Computed values

O vacancy with added H near the interface of SiO2 on the polar faces of GaN, Ga-face (0001) GaN/a-SiO2 interface 1, 0.7 Å into the SiO2 by r²SCAN (remark: one site in one model; shallow levels aren't counted; the passivant doesn't stay bonded at the defect; includes a wider rearrangement of the stack) -> equilibrium trap charge state with the Fermi level at Ev of GaN 3 e, favored charge state under n-type-limit conditions, EF = EC of GaN -1 e
three-Ga-backed N dangling-bond trap near Si3N4 on polar-face GaN, d = 1.1 Å into GaN, interface 2: N-polar GaN(000-1)/Si3N4 by r²SCAN (remark: one site in one model; shallow levels aren't counted) -> equilibrium trap charge state with the Fermi level at Ev of GaN 0.00 e, favored charge state under n-type-limit conditions, EF = EC of GaN -1 e